Ba$_3$SrMn$_4$O$_{12}$ (space group P-3m1)
functional: DFT-PBE
remark: not the ground state; doubtful: the cell and its end members may not have kept one structure
energy of mixing from SrMnO3 and BaMnO3 in the P63/mmc structure: 12.89 meV/atom